Compound	Space group	Theory	Average volume per atom [A^3/atom]
LiSr2Zn2GaN4	Cm	r²SCAN	13